| Crystal | Functional | Ta-C distance in the transition state (breaking bond) [Å] | Magnitude of the transition state's imaginary frequency (rigid slab) [cm-1] | Net Bader charge on the adsorbate in the transition state [e] | Zero-point correction to the forward barrier [eV] |
|---|---|---|---|---|---|
| the reaction Ta(CO)4* → Ta(CO)3* + CO* on Al-terminated Al3Ta(110) | rev-vdW-DF2 | 2.32 | 131 | -1.11 | 0.00 |